First-principles data

Crystal  Symmetry  Case  Theory  Remark  Result
NaLiZnS2  P3m1  +0.75% biaxial strain in the (0001) plane  HSE12  -  electron effective mass 0.23 m₀
ScAu$_{6}$Zn  P4/mmm, tetragonal  lattice parameters set to TiAu$_{6}$Zn values  vdW-DF-C09  -  theoretical E$_{g}$ 0.0 eV
Ti$_{3}$NiPd$_{2}$Ge$_{2}$Si  Amm2, orthorhombic  -  PBEsol  -  volume per atom 14 A^3/atom
HfZr  P-6m2  +1% biaxial strain in the (0001) plane  PBEsol  without LO-TO splitting  highest optical phonon frequency at Γ 136 cm^-1
NiAs-type IrSn  P63/mmc  at 3 GPa  HSE06  -  density of electronic states g(E) within roughly 0.2 eV on either side of the Fermi level 0.278 states/eV per atom; mean carrier speed at the Fermi energy 10.49 10⁵ m/s
C$_{10}$H$_{11}$NTe  P$\bar{1}$, triclinic  -  DD-RSH-CAM  -  theoretical E$_{g}$ 5.1 eV
CaMgCo$_{4}$  F$\bar{4}$3m, cubic  -  r2SCAN  doubtful: it includes the strain energy of another functional's geometry  heat of formation 0.1 eV/atom
alpha-AgGaO$_{2}$  -  uniaxially strained by -0.8% along [0001]  WC  -  electron effective mass 0.32 m₀
Ni$_{2}$AuZn  P4/mmm, tetragonal  at p = 2.5 GPa  PBEsol  -  volume per atom 12 A^3/atom
HfCr2In  P4/mmm  -  r2SCAN+SOC  not the ground state  maximum spin magnetic moment on a single atom 2.723 μB; max. abs. orbital moment on a single atom 0.047 μB
Hf3Ta2N5  C2/m  +2.4% biaxial strain in the (001) plane  r2SCAN  -  first-shell Ta bond distance (max.) 2.352 angstrom; ε$_{zz}$ (z normal to the (001) plane) -1.514 %
YZrSbO$_{6}$  P$\bar{3}$1m, trigonal  -  HSE12  -  theoretical E$_{g}$ 4.1 eV